When a (102)-oriented surface of Pd<sub>2</sub>AgHg in P4/mmm, no. 123 is calculated with DFT-r2SCAN, the electron work function is 4.6 eV.
When a (0001)-oriented surface of Pd<sub>2</sub>In<sub>2</sub>Ga in P-3m1, no. 164 is calculated with DFT-r2SCAN, the electron work function is 4.1 eV.